DFT results

Crystal, System, Theory, Remark, "O 1s binding energy (referenced to the vacuum level of the adsorbate-free surface, calibrated to one measured line) [eV]", O 1s relative binding energy (substrate line set to zero) [eV]
a-SiO₂ with OH coverage of 4.1 nm⁻², "O atom (bonded to C and Al, and to Si of the surface) of intact adsorbed AlMe2(OiPr), areal coverage of 0.69 per square nanometer", PBEsol ΔSCF on r2SCAN+rVV10 geometries, "its lab check passed, but had no case like this; one small patch, and a learned potential made the glass; the surface is metastable, as it has a lower form; at best metastable, as a reacted form is lower", 538.73, 0.57
"hydroxylated monoclinic HfO₂(1̄11) surface (2.3 terminal OH/nm², 2.3 bridging OH/nm²)", "O atom (in HMoO3; bonded to Mo, and to Hf of the surface; one of 2 alike) of the adsorbed product of the step O-MoO2Cl* + H2O → O-MoO2(OH)* + HCl (earlier: MoO2Cl2 binds at O-H and loses Cl as HCl), areal coverage of 0.76 per square nanometer", HSE06 ΔSCF on r2SCAN+rVV10 geometries, "its lab check passed, but had no case like this; the product may have lower forms", 535.93, 0.73